First-principles data

Within GGA-PBE, Mg2ZnO3 [C2/m] is found to have a unit cell dimension a of 5.245 angstrom, a unit cell dimension b of 9.078 angstrom, a unit-cell parameter c of 5.235 angstrom, a mass per unit volume of 4.581 g/cm³, an average nearest-neighbor distance of 2.123 angstrom and a β angle of the conventional unit cell of 109.6 °.
Al-site Pb in AlP (aluminium phosphide) [I-4m2] (-2% (001) epitaxial strain, dopant fraction 1/16) was studied in GGA-PBEsol, where its unit cell dimension a equals 3.790 angstrom, its unit-cell parameter c equals 5.681 angstrom, its average nearest-neighbor distance at the 4-coordinate dopant site equals 2.623 angstrom and its relative change in mean atomic volume equals 1.532 %.
Ti-site Zr in TiN (titanium mononitride) (6.25% Zr-doped) was studied in GGA-PBEsol, where its unit cell dimension a equals 4.233 angstrom, its average nearest-neighbor distance at the 6-coordinate dopant site equals 2.173 angstrom and its relative change in mean atomic volume equals 1.893 %.
Within GGA-PBE, Ti-site Mg (site 2 of 2) in Ti3MoSi8 [C2] (1 in every 15 substituted) is found to have a unit cell dimension a of 7.991 angstrom, a unit cell dimension b of 13.56 angstrom, a unit-cell parameter c of 3.555 angstrom, an average nearest-neighbor distance at the 10-coordinate dopant site of 2.717 angstrom and a relative change in mean atomic volume of 0.782 %.
I-site Te (4-fold site) in Li4SrSe2I2 [P4/mmm] (1 in every 8 substituted) was studied in GGA-PBEsol, where its unit cell dimension a equals 4.703 angstrom, its unit-cell parameter c equals 11.24 angstrom, its average nearest-neighbor distance at the 4-coordinate dopant site equals 3.286 angstrom and its relative change in mean atomic volume equals -0.204 %.
Within GGA-PBEsol, S-site As (next to 3 Sc) in a sheet of Sc2Ge2S5 (1 in every 20 substituted) is found to have a unit cell dimension a of 3.726 angstrom, a thickness between the outermost atoms of 12.22 angstrom, an average nearest-neighbor distance at the 3-coordinate dopant site of 2.581 angstrom and a relative change in area per atom of -0.140 %.
Ta-site Sn (site 1 of 3) in Ta3NbC3 [R3m] (16.7% Sn-doped) was studied in GGA-PBEsol, where its unit cell dimension a equals 3.137 angstrom, its unit-cell parameter c equals 31.79 angstrom, its average nearest-neighbor distance at the 6-coordinate dopant site equals 2.633 angstrom and its relative change in mean atomic volume equals 6.190 %.
A thin film exposing the (100) face of TaZrN (approximately 8 Å thick) was studied in GGA-PBEsol, where its unit cell dimension a equals 3.079 angstrom, its unit cell dimension b equals 9.157 angstrom, its average nearest-neighbor distance equals 2.115 angstrom and its thickness between the outermost atoms equals 6.145 angstrom.
Within r²SCAN, W-site Zr (next to 1 Ge and 9 Si) in W3GeSi5 [Fmm2] (1 in every 9 substituted) is found to have a unit cell dimension a of 4.596 angstrom, a unit cell dimension b of 13.79 angstrom, a unit-cell parameter c of 7.948 angstrom, an average nearest-neighbor distance at the 10-coordinate dopant site of 2.691 angstrom and a relative change in mean atomic volume of 2.216 %.
Within GGA-PBE, Ni2PAsS2 [P2_1] is found to have a unit cell dimension a of 5.629 angstrom, a unit cell dimension b of 5.632 angstrom, a unit-cell parameter c of 5.636 angstrom, a mass per unit volume of 5.342 g/cm³, an average nearest-neighbor distance of 2.263 angstrom and a β angle of the conventional unit cell of 90.20 °.
Within r²SCAN, Se substituting for Br in CdSbS2Br [C2/m] (16.7% Se) is found to have a unit cell dimension a of 13.03 angstrom, a unit cell dimension b of 3.921 angstrom, a unit-cell parameter c of 9.892 angstrom, an average nearest-neighbor distance at the 2-coordinate dopant site of 2.652 angstrom and a relative change in mean atomic volume of -0.025 %.
ordered MoS0.5Se0.5Te [P3m1] was studied in PBE+D3(BJ), where its unit cell dimension a equals 3.352 angstrom and its unit-cell parameter c equals 12.98 angstrom.
Within r²SCAN, ordered In0.5Ga0.25Al0.25P0.75Sb0.25 [Pmm2] is found to have a unit cell dimension a of 4.142 angstrom, a unit cell dimension b of 4.110 angstrom, a unit-cell parameter c of 11.72 angstrom, a mass per unit volume of 4.503 g/cm³, an average nearest-neighbor distance of 2.475 angstrom and an average distance from Ga to its 4 nearest neighbors of 2.514 angstrom.
4H-carborundum was studied in r²SCAN, where its unit cell dimension a equals 3.078 angstrom, its unit-cell parameter c equals 10.08 angstrom, its mass per unit volume equals 3.222 g/cm³, its average nearest-neighbor distance equals 1.884 angstrom and its closest contact distance among atoms other than hydrogen equals 1.883 angstrom. Experiment gives it a = 3.073, c = 10.05 Å (4H) and a density of 3.2 g/cm³ (4H).
MoSi2-type Zr2Pd [I4/mmm] was studied in GGA-PBEsol, where its unit cell dimension a equals 3.314 angstrom, its unit-cell parameter c equals 10.61 angstrom, its mass per unit volume equals 8.234 g/cm³, its average nearest-neighbor distance equals 2.871 angstrom and its minimum distance between any two atoms equals 2.871 angstrom. Measurements on Zr2Pd (I4/mmm) find a = 3.306, c = 10.894 Å (MoSi2 type). Measurements on Zr2Pd (amorphous) find a density of 7.97 g/cm³ (melt-spun metallic glass, nominal composition).
Pt on a lattice site in Ru (ruthenium metal) (1 in every 36 substituted) was studied in GGA-PBE, where its unit cell dimension a equals 2.723 angstrom, its unit-cell parameter c equals 4.298 angstrom, its average nearest-neighbor distance at the 12-coordinate dopant site equals 2.720 angstrom and its relative change in mean atomic volume equals 0.340 %.